Computed values

Crystal & Space group & Case & Functional & Theoretical E$_g$ [eV] \\
\hline
Sn$_3$S$_2$Te & P$\bar{3}$m1, no. 164 & cell parameters taken from Pb$_3$S$_2$Te & GGA-PBE & 0.00 \\